Calculated properties

[LDA] CrP, (100) slab, ≈9 Å thick, Cr → Mo substitution at the outermost Cr sites: near-Fermi-level density of states (DOS, window half-width ≈ 0.2 eV) = 0.918 states/eV per atom
[r²SCAN] IrRh2Pt (R-3m), (11-20) surface, 4.1 Å film: near-Fermi-level density of states (DOS, window half-width ≈ 0.2 eV) = 2.147 states/eV per atom
[r2SCAN+D3(BJ)-ATM+SOC] Ta2RuPt (I4/mmm): near-Fermi-level density of states (DOS, window half-width ≈ 0.2 eV) = 0.637 states/eV per atom, mean Fermi velocity ⟨vF⟩ = 5.702 10⁵ m/s
[HSE12] TiPd4Al3 (R-3m), (11-20) surface, 4.3 Å film: near-Fermi-level density of states (DOS, window half-width ≈ 0.2 eV) = 0.521 states/eV per atom